{"formula": "PtAgCuAl", "sg": "Pmmm", "case": "-0.8% biaxial strain in the (001) plane", "xc": "EAM (force field)", "remark": "doubtful: it relaxed to a cell whose proportions differ from the given one's by over 8%", "strain energy [meV atom⁻¹]": 0.891, "avg. in-plane stress (+ = tension) [GPa]": -1.234}
{"formula": "In4SiGeS10", "sg": "P1", "xc": "DFT-r2SCAN", "lattice parameter along the a axis [Å]": 7.298, "unit cell dimension b [Å]": 7.540, "lattice parameter c [Å]": 10.07, "D_calc [g/cm3]": 3.262, "nearest-neighbor distance averaged over all atoms [Å]": 2.253}
{"formula": "Ca2CrO3I", "sg": "P4/nmm", "case": "in the Ca2CrO3Br lattice", "xc": "HSE12", "m_e* [m_e]": 1.49}
{"formula": "Mn2Ge", "sg": "P63/mmc", "case": "non-spin-polarized", "xc": "DFT-PBEsol", "lattice parameter along the a axis [Å]": 4.115, "lattice parameter c [Å]": 4.708, "D_calc [g/cm3]": 8.777, "nearest-neighbor distance averaged over all atoms [Å]": 2.354}
{"formula": "C6H8As2O4", "sg": "P21/c", "xc": "M06-SX", "theoretical band gap E_g [eV]": 0.00}
{"formula": "Nb4Au3", "sg": "P6/mmm", "xc": "DFT-HSE06", "B_0 [GPa]": 191}
{"formula": "CdPbSSe", "sg": "R3m", "xc": "PET-OMAD-S (machine-learned potential)", "Voigt–Reuss–Hill shear modulus [GPa]": 24.98, "VRH Young's modulus [GPa]": 66.15, "elastic modulus C11 [GPa]": 93.67, "elastic modulus C12 [GPa]": 48.08, "elastic modulus C13 [GPa]": 47.22, "elastic modulus C33 [GPa]": 91.92}
{"formula": "ordered ReSe0.75Te1.25", "sg": "Cm", "xc": "r2SCAN+rVV10", "ΔH_f [eV/atom]": -0.07}
{"formula": "Sn4Co2PdNi", "sg": "Amm2", "xc": "DFT-HSE06", "theoretical band gap E_g [eV]": 0.00}
{"formula": "Sn5S7", "sg": "P-3m1", "xc": "rev-vdW-DF2", "near-Fermi-level density of states (DOS, window half-width ≈ 0.4 eV) [states/eV per atom]": 0.423}
{"formula": "Ti2CrCoPt2Al2", "sg": "Pmmm", "case": "under uniaxial strain of +1.5% in the [100] direction, other dimensions fixed", "xc": "PET-OMat-S (machine-learned potential)", "strain energy [meV atom⁻¹]": 2.775, "axial stress under uniaxial loading (tensile positive) [GPa]": 4.154}
{"formula": "Li2NbVS4", "sg": "P-6m2", "xc": "DFT-HSE06", "remark": "doubtful: it includes the strain energy of another functional's geometry", "ΔH_f [eV/atom]": -1.37}
{"formula": "Ti2Rh2GaAl", "sg": "P-6m2", "xc": "DFT-PBEsol", "ΔH_f [eV/atom]": -0.77}
{"formula": "ZrSe3", "sg": "P21/m", "case": "+1% biaxial strain in the (001) plane", "xc": "GFN1-xTB (tight binding)", "strain energy [meV atom⁻¹]": 1.591, "avg. in-plane stress (+ = tension) [GPa]": 1.162}
{"formula": "Ti2Mn2VFeAl2", "sg": "P-4m2", "xc": "DFT-PBEsol", "remark": "doubtful", "theoretical band gap E_g [eV]": 0.00}
{"formula": "HfIr", "sg": "P4/mmm", "xc": "DFT (LDA)", "cell volume per atom [A^3/atom]": 16.5}
{"formula": "Cu2ZnGeS4", "sg": "P-42m", "xc": "DFT-PBEsol", "ΔH_f [eV/atom]": -0.48}
{"formula": "Ti2Cu3", "sg": "P4/nmm", "case": "+1.12% [100]/[001] shear strain", "xc": "DFT-HSE06", "theoretical band gap E_g [eV]": 0.00}
{"formula": "LiLa2AgO2S2", "sg": "P-4m2", "xc": "DFT-PBEsol", "elastic modulus C13 [GPa]": 51.11, "elastic modulus C33 [GPa]": 98.81, "elastic modulus C44 [GPa]": 34.90, "ν_H": 0.278, "longitudinal acoustic velocity (polycrystalline average) [km/s]": 4.759, "transverse wave speed c_T in a polycrystalline solid [km/s]": 2.640}
{"formula": "Nb3Ru", "sg": "Pm-3n", "xc": "MS2", "near-Fermi-level density of states (DOS, window half-width ≈ 0.2 eV) [states/eV per atom]": 0.685}
{"formula": "Be2HgZnS4", "sg": "Cm", "xc": "DFT-r2SCAN", "m_e* [m_e]": 0.24}
{"formula": "PtNi3Cu2", "sg": "P-3m1", "xc": "DFT-r2SCAN", "magnetic moment [Bohr magnetons per atom]": 0.39}
{"formula": "K3Rb3H4Cl2", "sg": "C2", "xc": "PET-MAD-S 1.6 (machine-learned potential)", "ΔH_f [eV/atom]": -0.91}
{"formula": "MgCrCl6", "sg": "R-3", "xc": "OFR2", "remark": "doubtful: it includes the strain energy of another functional's geometry", "ΔH_f [eV/atom]": -1.33}